Task: estimate the r²SCAN molecular dynamics result for the recoil ejection of MoF from the surface of monolayer MoS2 containing F_S substitutional defects at 2.9 nm⁻² (outward-normal kick to the whole MoF group incl. shared ligands, 3 Mo-S, 2 Mo-F and 1 F-Mo bonds to the surface, Mo 1.51 Å below the highest atom, 1.40 nm² cell, 0 K, one trajectory, 11.29 eV recoil, departing fragment = kicked atoms plus ligands that stayed on them, minus any that broke away).
Answer: vertical rise of the escaping fragment at 133.88 fs 3.53 Å, vertical rise of the escaping fragment at 164.79 fs 4.04 Å, vertical rise of the escaping fragment at 193.4 fs 4.55 Å, vertical rise of the escaping fragment at 231.2 fs 5.03 Å and vertical rise of the escaping fragment at 267.16 fs 5.52 Å

Task: estimate the transition-state theory with Eckart tunneling on r²SCAN-D4//ωB97X-D3(BJ) result for the bimolecular gas-phase exchange GeH4 + TiCl4 → GeH3Cl + TiHCl3 (remark: not checked against measurements).
Answer: log10 of the high-pressure-limit rate constant (cm³ molecule⁻¹ s⁻¹) at 100 °C -32.8, log10 of the high-pressure-limit rate constant (cm³ molecule⁻¹ s⁻¹) at 200 °C -28.5, log10 of the high-pressure-limit rate constant (cm³ molecule⁻¹ s⁻¹) at 300 °C -25.7 and log10 of the high-pressure-limit rate constant (cm³ molecule⁻¹ s⁻¹) at 400 °C -23.7